DFT results

With r2SCAN, we obtain for a (112̄3)-oriented surface of Ta₂Co₃Ga (P6₃/mmc) a specific surface energy of 2.70 J m-2.
Calculations on a (101̄2)-oriented surface of K₂Hg (P6₃/mmc) with r2SCAN+rVV10 yield a specific surface energy of 0.10 J m-2.
Calculations on Lu3Al3Ti2O12 (Ia-3d) with r2SCAN yield a cell volume per atom of 11.2 Å³ per atom.
With HSE06, we obtain for BeAlRhO₄ (Pnma) a net magnetic moment μ of 0.00 μ_B/atom.
Calculations on Hg₄Ir₄O₁₃ (F4̄3m) with r2SCAN yield a shear modulus G of 78 GPa and a Young's modulus E of 203 GPa.
Calculations on a neutral In vacancy in InAlSb2 (P-4m2) with r2SCAN+rVV10 with the RPA's correction yield a formation energy of a neutral In vacancy including the random phase approximation correction of 3.25 eV.
With r2SCAN, we obtain for a (111)-oriented surface of D022 TaNi₃ (I4/mmm) (treated as non-magnetic) a specific surface energy of 2.84 J m-2.
With r2SCAN, we obtain for a (101)-oriented surface of NiZnP (P4/nmm) (treated as non-magnetic) a WF of 4.00 eV.